Simulation summary

formula & symmetry & system & method & remark & result \\
\hline
SnZr3Ba4O12 & #123 & +2% biaxial strain in the (001) plane, other dimensions held & MACE-MPA-0 (machine-learned potential) & without LO-TO splitting & highest Γ-point phonon frequency 704 cm^-1 \\
LuY3O6 & #146 & +3.6% biaxial strain in the (0001) plane, other dimensions held & DFT-PBE & doubtful & E_strain 40.60 meV per atom \\